First-principles data

Q: What does r2SCAN+D3(BJ) give for monoclinic hafnium tin sulfide (HfSnS4) (P2/m)?
A: The atomic volume is 22.8 Å^3/atom.

Task: estimate the vdW-DF2 result for the (11-20) surface of Ti2PBr (P-6m2) (10.1 Å film).
Answer: E_vac − EF 3.59 eV

Task: estimate the PBE result for the point defect Pd_Pt in cubic PtInGa intermetallic (F-43m) (1 in 8).
Answer: near-Fermi-level density of states (DOS, window half-width ≈ 0.4 eV) 0.425 states/eV per atom

Q: What does PBEsol give for the (001) surface of Ge (P43212) (7.0 Å film, hydrogen-capped)?
A: The valence band maximum below the vacuum level is 5.17 eV.